First-principles data

| crystal | system | method | remark | result |
|---|---|---|---|---|
| adsorbed CH2OH on Ru(10-11) | - | rev-vdW-DF2 | - | Bader charge on the adsorbate (net) -0.26 e; ΔWF on adsorption, 0.93 nm² per adsorbate -0.51 eV; highest unscaled harmonic adsorbate frequency ω_max 3488 cm-1 |
| Cl occupying the oxygen site in a-Ga2O3 | Fermi level at the CB minimum, reservoirs ½Cl2 and ½O2 | HISS | a learned potential made the glass; not checked against measurements | std. dev. of formation energy over sites, q = +1 0.55 eV; std. dev. of formation energy over sites, q = -1 0.70 eV |
| rutile SnO2 | C-for-O substitution, charge -1, spin 1/2, about C2v symmetry, nucleus: C with 3 Sn at 2.06 to 2.08 Å, part of the defect and with the most spin | HSE06 hybrid DFT | - | carbon-13 contact hyperfine coupling 87.7 MHz; dipolar ¹³C hyperfine coupling constant T (A∥ = a_iso + 2T) 71.7 MHz; Voronoi spin population of the atom 0.885 electrons; net s-electron spin within the atom's projector augmented-wave sphere 0.027 electrons; site-projected net spin of p character (PAW sphere) 0.415 electrons |
| Si0.5Ge0.5(100)-(2×1), with one H on each dimer atom | etch step (*Ge)(*GeH)(*Si)SiF + HF(g) → (*Ge)(*Si)SiF2 + *GeH2 (HF breaking the Si-Ge dimer bond), starting geometry around one Si atom: bonds of 1.61 Å (Si-F), 2.36 Å (Si-Si), 2.39 and 2.45 Å (Si-Ge), in a cell of 1.22 nm² | ωB97M-V//r²SCAN+rVV10 | not checked against measurements; one random arrangement of the alloy | reactant adsorption energy before reaction (negative means binding) -0.38 eV; ΔE from the separated reactants to the product -1.57 eV |